DFT results

Calculations on P on Ge's site next to P on Si's site in zinc-blende SiGe (F-43m) (an ordered alloy, charge +1, spin 1/2, about C3v symmetry, nucleus: Ge with 4 Si at 2.40 Å, 6.19 Å from the atom with the most spin, mean of 3 alike) with r²SCAN on HSE06 geometries yield a Voronoi spin population of the atom of 0.015 electrons.